Within HSE06, defect chalcopyrite cadmium gallium telluride (I4̄) is found to have a theoretical smallest valence-to-conduction band separation at the same k-point of 2.02 eV, a theoretical SOC-corrected band gap of 1.71 eV and a theoretical lowest direct energy gap with spin–orbit effects of 1.71 eV.